Crystal	Functional	Remark	Result
amorphous 71.4SiO2–9.9La2O3–12.1TiO2–6.6ZrO2 (mol%)	r2SCAN+rVV10	a learned potential made the glass	constant-volume specific heat (harmonic approximation, 500 K) 0.707 J g⁻¹ K⁻¹; constant-volume specific heat (harmonic approximation, 600 K) 0.746 J g⁻¹ K⁻¹
amorphous Al60Si23Ta17 oxide	r2SCAN+rVV10	a learned potential made the glass	constant-volume specific heat (harmonic approximation, 100 K) 0.186 J g⁻¹ K⁻¹; constant-volume specific heat (harmonic approximation, 150 K) 0.303 J g⁻¹ K⁻¹; constant-volume specific heat (harmonic approximation, 200 K) 0.403 J g⁻¹ K⁻¹; constant-volume specific heat (harmonic approximation, 250 K) 0.485 J g⁻¹ K⁻¹; constant-volume specific heat (harmonic approximation, 300 K) 0.550 J g⁻¹ K⁻¹; constant-volume specific heat (harmonic approximation, 400 K) 0.643 J g⁻¹ K⁻¹
amorphous 71.7TiO2–21.4ZrO2–7Ta2O5 (mol%)	r2SCAN+rVV10	a learned potential made the glass	constant-volume specific heat (harmonic approximation, 500 K) 0.628 J g⁻¹ K⁻¹; constant-volume specific heat (harmonic approximation, 600 K) 0.651 J g⁻¹ K⁻¹
amorphous 62Al2O3-31Y2O3-7La2O3 (mol%)	r2SCAN+rVV10	a learned potential made the glass	constant-volume specific heat (harmonic approximation, 500 K) 0.691 J g⁻¹ K⁻¹; constant-volume specific heat (harmonic approximation, 600 K) 0.720 J g⁻¹ K⁻¹